| crystal | symmetry | functional | result |
|---|---|---|---|
| Er3Nb2B10 | P6/mmm | GGA-PBE | volume 11 Å³/atom |
| ScInF6 | P-31c, #163 | GGA-PBE | energy of formation -3.2 eV/atom |